Computed values

the reaction Ta(CH3O)N* → Ta(CH3O)* + N* on N-terminated ε-TaN(10-11) was studied in RPBE//rev-vdW-DF2 (remark: this method puts whole depositions too far uphill), where its ΔE$_{rxn}$ (species adsorbed separately) equals 0.80 eV. the reaction Cu(Me-amd)* → Cu* + Me-amd* on Cu(111) (Me-amd: N,N'-dimethylacetamidinate) was studied in optB88-vdW//rev-vdW-DF2 (remark: this method puts whole depositions too far uphill), where its ΔE$_{rxn}$ (species adsorbed separately) equals 0.07 eV. C–O bond scission in cyclo[CH(O)CHCHCHCH]* to give C5H5* and O* on Ir(211) was studied in r2SCAN+rVV10//rev-vdW-DF2 (remark: not checked against measurements), where its ΔE$_{rxn}$ (species adsorbed separately) equals -0.93 eV. Within RPBE//rev-vdW-DF2, conversion of the ring species cyclo[C(CHCH$_{3}$)CHCHCHCHCH]* to cyclo[C(CHCH$_{2}$)CHCHCHCHCH]* with release of H* onto Mo(111) (remark: not checked against measurements) is found to have a ΔE$_{rxn}$ (species adsorbed separately) of -0.13 eV. the CoH(PF$_{3}$)$_{3}$* fragmentation step giving CoH(PF$_{3}$)$_{2}$* + PF$_{3}$* on a CoSi(100) slab with an Co/Si mixed termination was studied in optB88-vdW//rev-vdW-DF2 (remark: this method puts whole depositions too far uphill), where its ΔE$_{rxn}$ (species adsorbed separately) equals -1.24 eV. Within r2SCAN+rVV10, the reaction [C4H9S]* + Ru(tmm)(CO)3 → [C4H9S]Ru(tmm)(CO)2* + CO (Ru(tmm)(CO)3 = tricarbonyl(trimethylenemethane)ruthenium) at a full inhibitor layer of butanethiol (bound by BuSH → C4H9S* + ½ H2; 5.7 per nm²), less one molecule per cell, on bare Ru(0001) surface (cell footprint 1.57 nm²) (remark: not checked against measurements; other bonds change too) is found to have a reaction energy from the separated reactants to the separated products of 0.19 eV. splitting of CCCC* into CCC* and C* on Al-terminated θ-CuAl$_{2}$(001) was studied in r2SCAN+rVV10//rev-vdW-DF2 (remark: not checked against measurements; the surface itself rearranges), where its ΔE$_{rxn}$ (species adsorbed separately) equals 0.33 eV. Within HSE06-D3(BJ)//r2SCAN+rVV10 with a ωB97M-V cluster correction, the etch step (*O)SiF3 + HBr(g) → *OH + SiBrF3(g) (HBr breaking the last Si-O back bond; once the site has reacted with 2 HF) on α-cristobalite SiO2(101) with 4.9 single silanols per nm² (1.63 nm² cell) (remark: not checked against measurements) is found to have a reaction energy from separated reactants to separated products of 0.52 eV, an energy change on forming the adsorbed products from the separated reactants of 0.10 eV and an E$_{des}$ of the gaseous product of 0.43 eV.